DFT results

We ran PBEsol on r²SCAN geometries on dissolved Nb in Ti5Si3 (P63/mcm) (rich limits set by the pure elements or spontaneous vacancies, ignoring other compounds) (remark: the same calculation in r2SCAN missed its lab check) and found that its equilibrium activation energy Q for diffusion via Ti vacancies in the Ti-rich limit, measured from its lowest-energy site is 6.05 eV and its activation energy for Ti-vacancy-mediated diffusion at equilibrium under Si-rich conditions, referenced to the most stable site is 4.71 eV.

When Nb impurity in TiSi₂ (titanium disilicide) (Cmcm, No. 63) (chemical potentials bounded by the elemental phases or spontaneous vacancy formation, competing compounds not considered) is calculated with PBEsol on r²SCAN geometries (remark: the same calculation in r2SCAN missed its lab check; this route is in doubt), the equilibrium activation energy Q for diffusion via Ti vacancies in the Ti-rich limit, measured from its lowest-energy site is 8.71 eV and the activation energy for Ti-vacancy-mediated diffusion at equilibrium under Si-rich conditions, referenced to the most stable site is 6.48 eV.